DFT results

compound  system  functional  remark  result
2H-WSe2 (P63/mmc) with P on 1% of the Se sites (3.2×10²⁰ cm⁻³)  bulk layered crystal, periodic array of neutral dopants, at the undoped r2SCAN+rVV10 lattice, no spin-orbit coupling  r2SCAN on r2SCAN+rVV10 geometries  the same calculation in HSE06 missed its lab check; the sampled k-points may miss some valleys  hole optical effective mass (undoped host, same hole concentration, jellium background) 0.858 m0; bare plasma energy of the undoped host with the same number of holes in jellium 0.720 eV
P-doped 2H-WSe2 (P63/mmc) with 2.08% of Se sites substituted (6.7×10²⁰ cm⁻³)  bulk layered crystal, periodic array of neutral dopants, at the undoped r2SCAN+rVV10 lattice, no spin-orbit coupling  HSE06 on r2SCAN+rVV10 geometries  this method missed its lab check  optical m* (undoped host, RBA, same hole density p) 0.778 m0; unscreened ħω_p (undoped host, rigid bands, same hole concentration) 1.09 eV
Cd-substituted Si3Ge (P-4m2, 2.08% of Si atoms replaced, dopant density 7.5×10²⁰ cm⁻³)  ordered alloy, periodic array of neutral dopants, site beside 2 Si and 2 Ge, at the undoped r2SCAN lattice, site symmetry mm2, no spin-orbit coupling  HSE06 on r2SCAN geometries  this method missed its lab check; another form is close in energy, and other methods may prefer it  optical m* (undoped host, RBA, same hole density p) 0.375 m0; unscreened ħω_p (undoped host, rigid bands, same hole concentration) 2.36 eV
germanium-doped GaP (F-43m) with a dopant concentration of 7.7×10²⁰ atoms/cm³ (3.12% of the phosphorus replaced)  periodic array of neutral dopants, at the undoped r2SCAN lattice, no spin-orbit coupling  TASK on r2SCAN geometries  the same calculation in HSE06 missed its lab check  optical m* (undoped host, RBA, same hole density p) 0.436 m0; unscreened ħω_p (undoped host, rigid bands, same hole concentration) 1.56 eV
Sb-doped 2H-WSe2 (P63/mmc) with 1% of Se sites substituted (3.2×10²⁰ cm⁻³)  bulk layered crystal, periodic array of neutral dopants, at the undoped r2SCAN+rVV10 lattice, no spin-orbit coupling  r2SCAN on r2SCAN+rVV10 geometries  the same calculation in HSE06 missed its lab check; the sampled k-points may miss some valleys  hole optical effective mass (undoped host, same hole concentration, jellium background) 0.858 m0; bare plasma energy of the undoped host with the same number of holes in jellium 0.720 eV
cubic SrTiO3 (Pm-3m) doped with W on 6.25% of the Ti sites (1.0×10²¹ cm⁻³)  periodic array of neutral dopants, at the undoped r2SCAN lattice, no spin-orbit coupling  LAK on r2SCAN geometries  the same calculation in HSE06 missed its lab check  optical mass m_opt of the unperturbed host bands filled to the same electron concentration 0.818 m0; unscreened free-carrier plasma energy from rigid filling of the undoped host's conduction bands to the same electron concentration 1.88 eV
R-3c α-Ga2O3 with 1.56% Hf_Ga (Hf concentration 6.5×10²⁰ cm⁻³)  periodic array of neutral dopants, at the undoped r2SCAN lattice, no spin-orbit coupling  TASK on r2SCAN geometries  the same calculation in HSE06 missed its lab check  optical mass m_opt of the unperturbed host bands filled to the same electron concentration 0.388 m0; unscreened free-carrier plasma energy from rigid filling of the undoped host's conduction bands to the same electron concentration 1.52 eV
F-43m AlP with [C_P] = 1.5×10²¹ cm⁻³ (6.25% of P sites)  periodic array of neutral dopants, at the undoped r2SCAN lattice, no spin-orbit coupling  HSE06 on r2SCAN geometries  this method missed its lab check  optical m* (undoped host, RBA, same hole density p) 0.638 m0; unscreened ħω_p (undoped host, rigid bands, same hole concentration) 1.81 eV